MgAg$_{2}$SnSe$_{4}$ (space group No. 121); HSE06; formation energy -0.6 eV/atom
HfTaSe$_{2}$Te$_{2}$ (space group No. 8); r2SCAN (remark: doubtful: it includes the strain energy of another functional's geometry); formation energy -0.9 eV/atom
LiScPb$_{2}$O$_{6}$ (space group No. 146); SevenNet-0 (machine-learned potential); formation energy -1.7 eV/atom
MgCu5 (space group R32); r²SCAN+rVV10; formation energy 0.0 eV/atom
BaCa2MgSe4 (space group Cmcm); r²SCAN+rVV10; formation energy -2.1 eV/atom
CsRbMn2Br6 (space group P-6m2); rSCAN (remark: not the ground state; doubtful: it includes the strain energy of another functional's geometry); formation energy -1.7 eV/atom
Ag4Ge2S4TeSe (space group Cm); HSE06; formation energy -0.3 eV/atom
BiF3 (space group P-3c1); HSE06; formation energy -2.4 eV/atom [experimental value: BiF3 (phase not stated): formation enthalpy = -211 kcal/mol, or -2.29 eV/atom (298 K)]
InGaAlTe$_{3}$ (space group No. 8); r²SCAN+D3(BJ); formation energy -0.4 eV/atom
ZrPtNiPd$_{3}$ (space group No. 160); PBEsol; formation energy -0.5 eV/atom
Sr$_{3}$Ir$_{2}$Ga$_{4}$ (space group No. 12); r2SCAN; formation energy -0.6 eV/atom
CaLa$_{4}$N$_{4}$ (space group No. 87); PBEsol; formation energy -1.2 eV/atom
RbIrTe$_{2}$ (space group No. 166); HSE06 (remark: doubtful: it includes the strain energy of another functional's geometry); formation energy -0.7 eV/atom
HfZrTaS6 (space group P312), sheet, 1 layer; TM (remark: doubtful: it includes the strain energy of another functional's geometry); formation energy -1.4 eV/atom
AgAu$_{3}$In$_{4}$O$_{8}$ (space group No. 166); OFR2 (remark: doubtful: it includes the strain energy of another functional's geometry); formation energy -1.1 eV/atom
Rb$_{2}$MgZnAu$_{2}$Te$_{4}$ (space group No. 21); HSE06; formation energy -0.8 eV/atom